2H-MoTe2, H_i
functional: hybrid DFT (HSE06)
distance from the H atom to its nearest neighbour, Mo (charge +1): 1.99 Å
distance from the H atom to its nearest neighbour, Mo (charge 0): 1.88 Å